First-principles data

| formula | space group | theory | average interband ε₂ between 800 and 2500 nm |
|---|---|---|---|
| ZrIr | P21/m | r2SCAN | 34 |
| ScGe | I41/amd | r2SCAN | 22 |
| HfCuAu | P4/mmm | r2SCAN | 28 |
| CaCe3P4 | Cmmm | r2SCAN | 5.7 |
| BaCa2RhIn | P4/mmm | r2SCAN | 16 |
| Ba2IrPtSn4 | Amm2 | r2SCAN | 21 |
| Pd6InSn | P4/mmm | r2SCAN | 31 |
| Y2MgSnC | P4/mmm | r2SCAN | 16 |
| Pt4Au5 | I4/mmm | r2SCAN | 37 |
| Ba2Ag4SnSb3 | P-4m2 | r²SCAN+rVV10 | 24 |
| In3Se2 | Fdd2 | r²SCAN+rVV10 | 21 |
| La2IrSn3 | Cm | r2SCAN | 35 |
| ZrCuIn | P63mc | r2SCAN | 28 |
| HfRhAl | P-62m | r2SCAN | 27 |
| YGa2 | I41/amd | r2SCAN | 15 |
| KCoOsP2 | I-4m2 | r2SCAN | 6.7 |
| Nb5CrRu4 | P4/mmm | r2SCAN | 52 |
| ZrTa2NbB4 | Pmm2 | r2SCAN | 29 |
| La2Ni3IrSb4 | P-4m2 | r2SCAN | 31 |
| BaAlSi | P63/mmc | r2SCAN | 7.1 |
| Co2Sc3B2N3 | I4/mmm | r2SCAN | 14 |
| Hf2Cu2Al3 | Cmcm | r2SCAN | 38 |
| La2Ir2In3 | C2/m | r2SCAN | 31 |
| AuAlSe2 | P21/m | r²SCAN+rVV10 | 12 |
| La2NiSiN | P21/m | r2SCAN | 21 |
| Sc2TiIr3 | Cmmm | r2SCAN | 29 |
| PtAg4 | R-3m | r2SCAN | 28 |
| MgZrCo2 | P4/mmm | r2SCAN | 17 |
| La2Rh5Zn2Sn | P4/mbm | r2SCAN | 26 |
| Ir5Zn | P4/mmm | r2SCAN | 75 |
| TiHg2Cd | P4/mmm | r2SCAN | 22 |
| YRhCu | Cmcm | r2SCAN | 26 |